r2SCAN+rVV10 predicts that the reaction Ti(NMe2)4 → Ti(NMe2)3* + NMe2* (dissociative adsorption) on bare Ge(100), with buckled dimers (p(2×2)) (1.28 nm² cell) has a zero-point correction to the reaction energy (from the separated reactants to the product) of 0.04 eV.